{"formula": "Co2LiSi", "sg": "Fm-3m, cubic", "xc": "rMS-RPBEl", "volume [Å3/atom]": 10.0}